DFT results

According to HSE06 ΔSCF on r2SCAN+rVV10 geometries, a Cl atom (bonded to Hf; one of 4 alike) of gaseous hafnium tetrachloride (HfCl4) (isolated, in vacuum) (remark: its lab check passed, but lacked some of these elements) has a core-level Cl 2p3/2 binding energy (from the vacuum level, calibrated to one measured line) of 206.15 eV and a core-level Cl 2p3/2 binding-energy shift (relative to Cl bonded to H in gaseous HCl) of -1.24 eV.
At the RPBE//r2SCAN+rVV10 level, the reaction O(surface) + F2(g) → 2 F(surface) + 1/2 O2(g) on initially bare amorphous InGaZnO4, after replacing 7.7 O per nm² by 2 F each (1.16 nm² cell) (remark: not checked against measurements; a rebuilt layer, which a real surface needn't reach; one patch of a glass that a learned potential made) shows a mean reaction energy (from zero up to this coverage) of -4.19 eV.
At the PBEsol on HSE06 geometries level, O on N's site next to a vacancy of Al in wurtzite AlN (P63mc) (charge 0, spin 1, about Cs symmetry, nucleus: Al with 4 N at 1.87 to 1.89 Å, 1.87 Å from the atom with the most spin, mean of 2 alike, the lower in isotropic coupling's size of 2 such) (remark: the sign means little, as η is near 1) shows a quadrupole coupling eQVzz/h of ²⁷Al of 2.59 MHz.
According to LAK + Boltzmann transport with a constant relaxation time, BaZnSi (P63/mmc, #194) (relaxed using the r2SCAN functional) (remark: the same calculation in r2SCAN missed its lab check on Hall coefficients for a constant mean free path; the mean Hall coefficient's sign depends on the scattering that is assumed; so anisotropic that a polycrystal's value can lie far from the mean) has an ordinary weak-field Hall coefficient at 295 K (negative if electron-like) (field along a) of -13.6 ×10⁻¹⁰ m³/C, an ordinary weak-field Hall coefficient at 295 K (negative if electron-like) (field along c) of 59.6 ×10⁻¹⁰ m³/C and an ordinary weak-field Hall coefficient at 295 K (negative if electron-like) (averaged over directions) of 10.8 ×10⁻¹⁰ m³/C.
At the transition-state theory with Eckart tunneling on PBE0-D3(BJ)//ωB97X-D3(BJ) level, the protolytic elimination of HCl from WCl6 + N2H4 to form W(NH2NH)Cl5 in the gas phase (remark: the same calculation in ωB97M-V missed its lab check on rates) shows a log10 of the rate constant in cm³ molecule⁻¹ s⁻¹ (100 °C, high-pressure limit) of -19.6, a log10 of the rate constant in cm³ molecule⁻¹ s⁻¹ (200 °C, high-pressure limit) of -18.4, a log10 of the rate constant in cm³ molecule⁻¹ s⁻¹ (300 °C, high-pressure limit) of -17.5 and a log10 of the rate constant in cm³ molecule⁻¹ s⁻¹ (400 °C, high-pressure limit) of -16.9.
At the rev-vdW-DF2 level, atomic H adsorbed on Mo(110) precovered with 10.7 F per nm² (1.12 nm² cell) (remark: this method missed its lab check on clean surfaces; the layer has a lower arrangement that the search missed) shows a formation energy (against H2(g)) of -0.57 eV and a change in adsorption energy from the clean surface (positive if weaker) of 0.13 eV.
According to rev-vdW-DF2, the reaction NiO(Me-amd)* → Ni(Me-amd)* + O* on Ni(111) (Me-amd: N,N'-dimethylacetamidinate) (remark: this method puts whole depositions too far uphill) has a reaction energy (each species adsorbed separately) of 0.26 eV.
At the rev-vdW-DF2//r2SCAN+rVV10 level, Hf(MeCp)2Me(OMe) adsorbed on Si(100)-(2×1), with one Cl on each dimer atom (molecular adsorption, coverage 0.42 nm⁻²) (remark: not checked against measurements; at best metastable, as a reacted form is lower in r2SCAN+rVV10) shows an adsorption energy (negative if bound) of -0.53 eV.